## Al₂BiSbO₈ [Cmmm]
PBE0-1/3 results
calculated band gap: 3.63 eV